DFT results

- SnHf4C2S (No. 187): DFT (r2SCAN) EFG tensor eigenvalue V_zz for Sn -28.1 ×10²¹ V/m², EFG asymmetry parameter η at the Sn site 0.00, EFG tensor eigenvalue V_zz for C 0.33 ×10²¹ V/m², EFG asymmetry parameter η at the C site 0.00, EFG tensor eigenvalue V_zz for S 3.33 ×10²¹ V/m², EFG asymmetry parameter η at the S site 0.00
- RbCl3 (No. 62): r2SCAN+rVV10 enthalpy of formation -1.30 eV per atom
- RaZrAs2O8 (No. 12): DFT (r2SCAN) enthalpy of formation -2.38 eV per atom
- Na2Ca2OsO6 (C2/m): DFT (r2SCAN) minimum Os–O interatomic distance 1.93 Å, minimum Ca–O interatomic distance 2.30 Å, minimum Na–O interatomic distance 2.34 Å
- ZrCuSrS3 (No. 63): DFT (r2SCAN) on-site magnetic moment m_Zr 0.24 μB
- Au2Na2Si (No. 15): DFT (r2SCAN) absorption cross section per unit volume of a small sphere in water from 400 to 700 nm 20 μm²/μm³, absorption cross section per unit volume of a small sphere in water from 700 to 1350 nm 8.2 μm²/μm³
- Al9Ni2Sr (No. 191): DFT (r2SCAN) mean Sr Bader volume 20.6 Å^3, mean Ni Bader volume 32.2 Å^3, mean Al Bader volume 13.9 Å^3
- Ga3In (No. 63): DFT (r2SCAN) number of electrons in occupied 5s states per In atom 1.3, normalized first moment of the occupied In 5s projected density of states about E_F -4.13 eV, number of electrons in occupied 5p states per In atom 1.4, normalized first moment of the occupied In 5p projected density of states about E_F -4.44 eV, number of electrons in occupied 4s states per Ga atom 1.2, normalized first moment of the occupied Ga 4s projected density of states about E_F -5.80 eV
- Rh2Eu3B2N3 (No. 139): DFT (r2SCAN) number of electrons in occupied 5d states per Eu atom 1.3, normalized first moment of the occupied Eu 5d projected density of states about E_F -2.67 eV, number of electrons in occupied 4f states per Eu atom 6.6, normalized first moment of the occupied Eu 4f projected density of states about E_F -0.48 eV, number of electrons in occupied 4d states per Rh atom 8.2, normalized first moment of the occupied Rh 4d projected density of states about E_F -2.64 eV
- C10H14N2NiO6 (No. 4): r2SCAN+rVV10 VB effective density of states at 300 K 4.3e+20 cm⁻³, spacing between the uppermost valence band and the next one of like spin 0.39 eV
- Au5YLa4 (No. 123): DFT (r2SCAN) dip position in the reflection spectrum 690 nm, dip reflectance 56 %
- CaHPO4 (P1): r2SCAN shifted to the HSE06 gap photon energy at which the direct absorption coefficient reaches 1 μm⁻¹ 8.20 eV, theoretical absorption threshold measured from the band-gap energy 0.82 eV, photon energy at which the direct absorption coefficient reaches 10 μm⁻¹ 8.88 eV, α_dir(589 nm) 0.00 per μm, η_max of an ideal 0.5 μm thick solar cell (direct transitions only) 0.0 %
- GaCuHf2 (No. 38): DFT (r2SCAN) unscreened intraband plasma energy 4.41 eV, smallest principal value of unscreened ħω_p 3.50 eV, lowest bulk plasmon energy 15.83 eV, plasmonic quality factor −ε_1/ε_2 at 633 nm 0.20, fraction of incident sunlight absorbed by an opaque specimen 45 %, T_vis of a 10 nm film 38 %
- V5Si2As (I4/mcm): DFT (r2SCAN) average volume per atom 13.2 Å^3/atom
- paradamite (Zn2AsO5H): DFT (r2SCAN) band-gap shift per unit pressure 0.5 meV/GPa, theoretical volume deformation potential of the band gap a_V -0.03 eV, theoretical dE_g^dir/d ln V -0.14 eV, bulk modulus −V(∂P/∂V) 60.5 GPa
- Ga3Ir2Ti3 (No. 189): DFT (r2SCAN) density of states at the Fermi level with spin-orbit coupling 0.24 per eV per atom
- Sr3OS2 (C2/c): DFT (r2SCAN) average volume per atom 24.4 Å^3/atom
- CsLiTl2Cl8 (R32): r2SCAN+rVV10 m_h* (ab plane) 2.2 m_0, m_h* (∥ c) 6.1 m_0
- Rb3CeU2Se6 (C2/m): r2SCAN+rVV10 magnetization 0.21 T
- Ru3Na2O8 (No. 12): hybrid DFT (HSE06) theoretical band-gap energy 1.53 eV
- RhPd3Ag3O8 (No. 2): DFT (r2SCAN) enthalpy of formation -0.45 eV per atom
- SrLa2MgRu (P4/mmm): DFT (r2SCAN) DOS(E_F) 0.64 per eV per atom
- Ir2RhCaB2 (No. 65): DFT (r2SCAN) density of states at the Fermi level with spin-orbit coupling 0.17 per eV per atom, cohesive energy with SOC 6.07 eV per atom
- Gd2O2(CO3) (Ama2): DFT (r2SCAN) minimum C–O interatomic distance 1.27 Å, minimum Gd–O interatomic distance 2.31 Å